First-principles data

We ran LAK on r²SCAN geometries on a Ga atom (bonded to 4 O; 3.47 Å from the defect) at interstitial H (charge -1; as H on metal; nearest metals Ga at 1.6 Å, Ga at 2.9 Å, In at 3.4 Å, In at 3.4 Å and Ga at 3.5 Å) in amorphous In-Ga oxide (In:Ga = 1:5) (remark: such values missed their lab check; a learned potential made the glass; usually not the lowest form at this charge) and found that its ⁷¹Ga quadrupolar coupling constant C_Q is -16.2 MHz.

When a Ga atom (bonded to 4 O; 3.53 Å from the defect) at an O vacancy with one H 2.0 Å away (charge -1; as H on metal; the missing O was bonded to 2 Ga and 2 Zn; the metals nearest to the vacant site are Ga at 1.5 Å, Zn at 1.6 Å, Ga at 2.0 Å, Zn at 2.7 Å and Zn at 2.8 Å) in amorphous Ga-Zn oxide (Ga:Zn = 2:1) is calculated with DFT-r2SCAN (remark: such values missed their lab check; a learned potential made the glass; metals trap two of the electrons), the ⁷¹Ga quadrupolar coupling constant C_Q is -22.0 MHz and the electric-field-gradient (EFG) asymmetry η is 0.12.

When a Ga atom (bonded to 6 O; to 5 O without the defect; 2.44 Å from the defect) at interstitial H (charge -1; as a hydroxyl; nearest metals Ga at 2.4 Å, Ga at 2.6 Å, Zn at 2.6 Å, Zn at 2.8 Å and Zn at 3.0 Å) in amorphous Ga-Zn mixed oxide with a molar Ga-to-Zn ratio of 1:2 is calculated with HSE06 on r²SCAN geometries (remark: such values missed their lab check; a learned potential made the glass; metals trap two of the electrons, and in HSE06 such forms are almost never as stable as charge +1; the sign means little, as η is near 1), the ⁷¹Ga quadrupolar coupling constant C_Q is -15.5 MHz.

When a Ga atom (neighbours O at 1.92, 1.96, 1.99 and 2.06 Å; H at 1.60 Å; nearest metal Ga at 2.87 Å; 1.6 Å from the defect) at interstitial H (charge -1; as H on metal; nearest metals Ga at 1.6 Å, Zn at 2.0 Å, Ga at 3.1 Å, Zn at 3.1 Å and Zn at 3.2 Å) in amorphous Ga-Zn mixed oxide with a molar Ga-to-Zn ratio of 5:1 is calculated with LAK on r²SCAN geometries (remark: such values missed their lab check; a learned potential made the glass; usually not the lowest form at this charge; includes a lasting rearrangement of the glass), the ⁷¹Ga quadrupolar coupling constant C_Q is 30.8 MHz and the electric-field-gradient (EFG) asymmetry η is 0.84.

When a Ga atom (bonded to 4 O; 3.37 Å from the defect) at an O vacancy (charge +2; the missing O was bonded to 2 Ga and 1 Zn; nearest metals Ga at 2.0 Å, Ga at 2.1 Å, Zn at 2.5 Å, Ga at 3.3 Å and Ga at 3.4 Å) in amorphous Ga-Zn mixed oxide with a molar Ga-to-Zn ratio of 1:1 is calculated with DFT-r2SCAN (remark: such values missed their lab check; a learned potential made the glass; the sign means little, as η is near 1), the ⁷¹Ga quadrupolar coupling constant C_Q is 11.9 MHz and the electric-field-gradient (EFG) asymmetry η is 0.97.

When a Ga atom (neighbours O at 1.83, 1.85 and 1.86 Å; H at 1.57 Å; nearest metal Zn at 3.01 Å; 1.57 Å from the defect) at an O vacancy with one H 3.1 Å away (charge -1; as H on metal; the missing O was bonded to 3 Ga; the metals nearest to the vacant site are Ga at 1.6 Å, Ga at 2.3 Å, Ga at 2.6 Å, Ga at 3.0 Å and Zn at 3.2 Å) in amorphous In-Ga-Zn-O (In:Ga:Zn = 1:4:1) is calculated with HSE06 on r²SCAN geometries (remark: such values missed their lab check; a learned potential made the glass; it may ionize in a larger cell; metals trap two of the electrons, and in HSE06 such forms are almost never as stable as charge +1; includes a lasting rearrangement of the glass), the ⁷¹Ga quadrupolar coupling constant C_Q is 14.3 MHz and the electric-field-gradient (EFG) asymmetry η is 0.25.

When a Ga atom (bonded to 4 O; to 5 O without the defect; 2.36 Å from the defect) at interstitial H (charge -1; as a hydroxyl; nearest metals Ga at 2.4 Å, Ga at 2.4 Å, In at 2.8 Å, Ga at 2.9 Å and Ga at 3.0 Å) in amorphous In-Ga-Zn-O (In:Ga:Zn = 1:2:1) is calculated with DFT-r2SCAN (remark: such values missed their lab check; a learned potential made the glass; it may ionize in a larger cell; metals trap two of the electrons, and in HSE06 such forms are almost never as stable as charge +1; includes a lasting rearrangement of the glass), the ⁷¹Ga quadrupolar coupling constant C_Q is 10.3 MHz and the electric-field-gradient (EFG) asymmetry η is 0.22.

When a Ga atom (bonded to 5 O; 3.35 Å from the defect) at an O vacancy (charge +2; the missing O was bonded to 1 In and 2 Ga; nearest metals Ga at 2.1 Å, Ga at 2.2 Å, In at 2.9 Å, In at 3.3 Å and Ga at 3.4 Å) in amorphous In-Ga mixed oxide with a molar In-to-Ga ratio of 1:2 is calculated with HSE06 on r²SCAN geometries (remark: such values missed their lab check; a learned potential made the glass), the ⁷¹Ga quadrupolar coupling constant C_Q is -30.1 MHz.

When a Ga atom (bonded to 4 O; 2.99 Å from the defect) at an O vacancy (charge 0; the missing O was bonded to 2 In and 1 Ga; nearest metals In at 1.5 Å, Ga at 1.7 Å, Zn at 2.5 Å, In at 2.7 Å and Ga at 3.0 Å) in amorphous InGaZnO4 with a low mass density of 4.75 g cm⁻³ is calculated with DFT-r2SCAN (remark: such values missed their lab check; a learned potential made the glass; includes a lasting rearrangement of the glass), the ⁷¹Ga quadrupolar coupling constant C_Q is 11.8 MHz and the electric-field-gradient (EFG) asymmetry η is 0.46.

We ran HSE06 on r²SCAN geometries on a Ga atom (bonded to 5 O at 1.81 to 2.02 Å) in amorphous Ga2O3 (defect-free, quenched sample 8) (remark: such values missed their lab check; a learned potential made the glass) and found that its ⁷¹Ga quadrupolar coupling constant C_Q is -27.3 MHz.

We ran DFT-r2SCAN on a Ga atom (bonded to 4 O at 1.84 to 1.88 Å) in amorphous In-Ga-Zn-O (In:Ga:Zn = 2:1:3) (defect-free, quenched sample 6) (remark: such values missed their lab check; a learned potential made the glass) and found that its ⁷¹Ga quadrupolar coupling constant C_Q is 8.8 MHz and its electric-field-gradient (EFG) asymmetry η is 0.69.

When a Ga atom (bonded to 4 O; 2.87 Å from the defect) at an O vacancy with one H 2.6 Å away (charge -1; as H on metal; the missing O was bonded to 3 In; the metals nearest to the vacant site are In at 1.5 Å, In at 2.0 Å, In at 2.3 Å, Ga at 3.1 Å and Zn at 3.2 Å) in amorphous In-Ga-Zn oxide (In:Ga:Zn = 2:3:1) is calculated with DFT-r2SCAN (remark: such values missed their lab check; a learned potential made the glass; metals trap two of the electrons, and in HSE06 such forms are almost never as stable as charge +1), the ⁷¹Ga quadrupolar coupling constant C_Q is -15.4 MHz and the electric-field-gradient (EFG) asymmetry η is 0.43.

We ran LAK on r²SCAN geometries on a Ga atom (bonded to 4 O; 2.88 Å from the defect) at interstitial H (charge +1; as a hydroxyl; nearest metals Ga at 2.4 Å, Zn at 2.6 Å, Ga at 2.7 Å, Ga at 2.9 Å and Zn at 3.0 Å) in amorphous In-Ga-Zn-O (In:Ga:Zn = 1:3:2) (remark: such values missed their lab check; a learned potential made the glass) and found that its ⁷¹Ga quadrupolar coupling constant C_Q is 16.2 MHz.

When a Ga atom (bonded to 4 O; 3.86 Å from the defect) at an O vacancy with one H 2.3 Å away (charge -1; as H on metal; the missing O was bonded to 2 In and 2 Ga; the metals nearest to the vacant site are In at 1.8 Å, Ga at 2.2 Å, In at 2.4 Å, Ga at 2.4 Å and In at 2.8 Å) in amorphous In-Ga-Zn-O (In:Ga:Zn = 3:2:1) is calculated with DFT-r2SCAN (remark: such values missed their lab check; a learned potential made the glass; metals trap two of the electrons, and in HSE06 such forms are almost never as stable as charge +1), the ⁷¹Ga quadrupolar coupling constant C_Q is -15.5 MHz and the electric-field-gradient (EFG) asymmetry η is 0.64.